| Crystal | Case | Theory | Remark | Result |
|---|---|---|---|---|
| N-on-As substitutional defect at the interface of AlAs on (001)-oriented GaAs | incorporated dose: 1.56x10^14 at/cm2 | r²SCAN | - | segregation energy (from the interior of GaAs) -1.22 eV; segregation energy (from the interior of AlAs) -0.03 eV; partition energy (inside AlAs less inside GaAs) -1.19 eV; shift of the band offsets (AlAs less GaAs) 0.02 eV |
| N_Ge or N_Si at the Si0.75Ge0.25/Si(001) interface | incorporated dose: 1.69x10^14 at/cm2 | r²SCAN | another sort of site lies lower; the alloy is an ordered stand-in; a nearly equal site gives another shift | segregation energy (from the interior of Si) -0.13 eV; segregation energy (from the interior of Si0.75Ge0.25) -0.02 eV; partition energy (inside Si0.75Ge0.25 less inside Si) -0.12 eV; shift of the band offsets (Si0.75Ge0.25 less Si) 0.05 eV |
| TiSi(101)/Si(001) interface with interstitial Cl | incorporated dose: 1.69x10^14 at/cm2 | r²SCAN | another sort of site lies lower; a lone dopant may differ; an idealized interface; this method failed its lab check | segregation energy (from the interior of TiSi) -2.34 eV; partition energy (inside TiSi less inside Si) 0.99 eV |
| Sb substituting for Si at the β-Si3N4/Si(111) interface | incorporated dose: 1.95x10^14 at/cm2 | r²SCAN | a nearly equal site gives another shift; an idealized interface; this method failed its lab check | segregation energy (from the interior of Si) -0.45 eV; segregation energy (from the interior of β-Si3N4) -6.02 eV; partition energy (inside β-Si3N4 less inside Si) 5.57 eV; potential step from the dopant (rise of Si3N4's bands against Si's) -0.02 eV |
| B in place of Ga or In at the interface of In0.5Ga0.5P on GaAs(001) | 0.78×10¹⁴ per cm² | r²SCAN | - | segregation energy (from the interior of GaAs) -0.05 eV; segregation energy (from the interior of In0.5Ga0.5P) -0.05 eV; shift of the band offsets (In0.5Ga0.5P less GaAs) 0.00 eV |
| C54-TiSi2(111)//Si(001) interface, Sn on Si site | incorporated dose: 0.56x10^14 at/cm2 | r²SCAN | an idealized interface; this method failed its lab check | segregation energy (from the interior of Si) -0.45 eV; segregation energy (from the interior of C54-TiSi2) -1.28 eV; shift of the electron barrier (doped less clean) -0.01 eV |
| Ti impurity at the Ni site of the NiSi(100)/Si(111) heterointerface | incorporated dose: 1.3x10^14 at/cm2 | r²SCAN | another sort of site lies lower; the contact is strongly strained; an idealized interface; this method failed its lab check | segregation energy (from the interior of NiSi) -0.61 eV |
| La substituting for Co at the CoSi2(110)/Si(110) interface | incorporated dose: 1.59x10^14 at/cm2 | r²SCAN | another sort of site lies lower; the contact is strongly strained; a lone dopant may differ; an idealized interface; this method failed its lab check | segregation energy (from the interior of CoSi2) -2.56 eV |
| In in place of Ga at the interface of NiAl(001) on GaAs(001) | 1.56×10¹⁴ per cm² | r²SCAN | an idealized interface; this method failed its lab check on Si and Ge | segregation energy (from the interior of GaAs) -0.09 eV; shift of the electron barrier (doped less clean) -0.01 eV |
| CoSi2/Si(001) contact with a half-occupied Co interface layer and Al dopant atoms on interfacial Si sites | incorporated dose: 1.69x10^14 at/cm2 | r²SCAN | the contact is strongly strained; an idealized interface; this method failed its lab check | segregation energy (from the interior of Si) -1.17 eV; segregation energy (from the interior of CoSi2) -0.21 eV; partition energy (inside CoSi2 less inside Si) -0.96 eV |
| As substituting for Si at the Si(001)/SiO2 interface (graded model) | incorporated dose: 1.69x10^14 at/cm2 | r²SCAN | a nearly equal site gives another shift; an idealized interface; this method failed its lab check | segregation energy (from the interior of Si) -0.01 eV |
| In_Si at the abrupt SiO2/Si(110) interface | incorporated dose: 0.8x10^14 at/cm2 | r²SCAN | an idealized interface; this method failed its lab check | segregation energy (from the interior of Si) -0.22 eV |
| Si0.5Ge0.5/Ge(001) heterojunction with an interfacial Ge or Si atom replaced by As | incorporated dose: 0.78x10^14 at/cm2 | r²SCAN | the alloy is an ordered stand-in | segregation energy (from the interior of Ge) -0.10 eV; segregation energy (from the interior of Si0.5Ge0.5) 0.07 eV |
| Al_Ga or Al_In at the In0.25Ga0.75N/GaN(0001) interface | incorporated dose: 2.85x10^14 at/cm2 | HSE06 | - | segregation energy (from the interior of GaN) -0.07 eV; segregation energy (from the interior of In0.25Ga0.75N) 0.01 eV; partition energy (inside In0.25Ga0.75N less inside GaN) -0.08 eV; shift of the band offsets (In0.25Ga0.75N less GaN) 0.04 eV |
| Ni impurity at the W site of the WSi2(110)/Si(111) heterointerface | incorporated dose: 1.95x10^14 at/cm2 | HSE06 | another sort of site lies lower; the contact is strongly strained; a lone dopant may differ; an idealized interface; the same calculation in r2SCAN failed its lab check | segregation energy (from the interior of WSi2) -1.08 eV |
| Zr impurity at the Ti site of the Ti5Si3(10-11)/Si(001) heterointerface | incorporated dose: 0.56x10^14 at/cm2 | r²SCAN | the contact is strongly strained; an idealized interface; this method failed its lab check | segregation energy (from the interior of Ti5Si3) -0.32 eV |
| Sc substituting for Ti at the interface between Ti3SiC2(0001) and 4H-SiC(0001) | incorporated dose: 3.05x10^14 at/cm2 | HSE06 | an idealized interface; the same calculation in r2SCAN failed its lab check on Si and Ge | segregation energy (from the interior of Ti3SiC2) 0.10 eV; shift of the electron barrier (doped less clean) 0.13 eV |
| Cd in place of Ga or In at the interface of In0.5Ga0.5As on InP(001) | 1.43×10¹⁴ per cm² | r²SCAN | - | segregation energy (from the interior of InP) -0.22 eV; segregation energy (from the interior of In0.5Ga0.5As) 0.08 eV; partition energy (inside In0.5Ga0.5As less inside InP) -0.29 eV |
| substitutional Al on the Si site at the NiSi(100)/Si(111) interface | incorporated dose: 0.65x10^14 at/cm2 | r²SCAN | the contact is strongly strained; the reference site may not be converged; an idealized interface; this method failed its lab check | segregation energy (from the interior of Si) -1.47 eV; segregation energy (from the interior of NiSi) -0.41 eV |
| tellurium replacing germanium or silicon at the interface of NiSi0.5Ge0.5(10-1) on Si0.5Ge0.5(111) | incorporated dose: 1.88x10^14 at/cm2 | r²SCAN | an idealized interface; this method failed its lab check | segregation energy (from the interior of Si0.5Ge0.5) -2.29 eV; segregation energy (from the interior of NiSi0.5Ge0.5) -1.46 eV; partition energy (inside NiSi0.5Ge0.5 less inside Si0.5Ge0.5) -0.84 eV; shift of the electron barrier (doped less clean) -0.07 eV |
| S in place of As or P at the interface of In0.5Ga0.5As on InP(001) | 1.43×10¹⁴ per cm² | r²SCAN | - | segregation energy (from the interior of InP) -0.04 eV; segregation energy (from the interior of In0.5Ga0.5As) -0.06 eV; partition energy (inside In0.5Ga0.5As less inside InP) 0.01 eV |
| Mn_Ga or Mn_In at the In0.5Ga0.5P/GaAs(001) interface | incorporated dose: 1.56x10^14 at/cm2 | HSE06 | - | segregation energy (from the interior of GaAs) -0.20 eV; segregation energy (from the interior of In0.5Ga0.5P) -0.11 eV; partition energy (inside In0.5Ga0.5P less inside GaAs) -0.10 eV |
| substitutional Se on the Si site at the Y3Si5(0001)/Si(111) interface | incorporated dose: 1.3x10^14 at/cm2 | r²SCAN | a lone dopant may differ; an idealized interface; this method failed its lab check | segregation energy (from the interior of Si) -1.66 eV; segregation energy (from the interior of Y3Si5) 0.99 eV; partition energy (inside Y3Si5 less inside Si) -2.66 eV; shift of the electron barrier (doped less clean) -0.04 eV |
| S in place of As at the interface of In0.5Al0.5As on In0.5Ga0.5As(001) | 0.72×10¹⁴ per cm² | r²SCAN | - | segregation energy (from the interior of In0.5Ga0.5As) 0.02 eV; segregation energy (from the interior of In0.5Al0.5As) -0.07 eV |
| S in place of Si at the interface of Ti5Si3(0001) on Si(111) | 1.95×10¹⁴ per cm² | r²SCAN | another sort of site lies lower; the contact is strongly strained; a lone dopant may differ; an idealized interface; this method failed its lab check | segregation energy (from the interior of Ti5Si3) -1.51 eV |
| B replacing Si at the interface between Si(001) and SiO2, dimer interface model | incorporated dose: 0.42x10^14 at/cm2 | r²SCAN | an idealized interface; this method failed its lab check | segregation energy (from the interior of Si) -0.24 eV |
| C54-TiSi2(111)//Si(001) interface, Al on Si site | incorporated dose: 0.56x10^14 at/cm2 | r²SCAN | the reference site may not be converged; an idealized interface; this method failed its lab check | segregation energy (from the interior of Si) -1.27 eV; segregation energy (from the interior of C54-TiSi2) -0.69 eV |
| Pt substituting for Ti at the interface between Ti3SiC2(0001) and 4H-SiC(0001) | incorporated dose: 3.05x10^14 at/cm2 | r²SCAN | an idealized interface; this method failed its lab check on Si and Ge | segregation energy (from the interior of Ti3SiC2) 0.29 eV; shift of the electron barrier (doped less clean) -0.44 eV |
| Si0.5Ge0.5/Ge(001) heterojunction with an interfacial Ge or Si atom replaced by Tl | incorporated dose: 1.55x10^14 at/cm2 | HSE06 | the alloy is an ordered stand-in | segregation energy (from the interior of Ge) 0.01 eV; segregation energy (from the interior of Si0.5Ge0.5) -0.21 eV; partition energy (inside Si0.5Ge0.5 less inside Ge) 0.22 eV |
| interstitial sodium at the interface of silicon grown on (001)-oriented Si0.75Ge0.25 | incorporated dose: 1.66x10^14 at/cm2 | HSE06 | the alloy is an ordered stand-in | segregation energy (from the interior of Si0.75Ge0.25) 0.01 eV; segregation energy (from the interior of Si) -0.15 eV; partition energy (inside Si less inside Si0.75Ge0.25) 0.16 eV |
| Ga substituting for Si at the type-A CoSi2(111)/Si(111) interface | incorporated dose: 1.95x10^14 at/cm2 | HSE06 | the contact is strongly strained; an idealized interface; the same calculation in r2SCAN failed its lab check | segregation energy (from the interior of Si) -0.85 eV; segregation energy (from the interior of CoSi2) -0.60 eV; partition energy (inside CoSi2 less inside Si) -0.25 eV |
| NiSi2(001) contact to Si(001) with bismuth substituted for silicon at the interface | incorporated dose: 0.84x10^14 at/cm2 | r²SCAN | an idealized interface; this method failed its lab check | segregation energy (from the interior of Si) -0.22 eV; segregation energy (from the interior of NiSi2) -1.61 eV |